{"compound": "graphite (carbon)", "space_group": "P63/mmc", "system": "substitutional Zn atom (ZnC) (site 1 of 2), 1 in 48", "method": "rVV10", "remark": "doubtful: the moment doesn't fit the electron count, so bands are partly filled on this k-mesh", "computed ε(lowest unoccupied) − ε(highest occupied) [eV]": 0.000}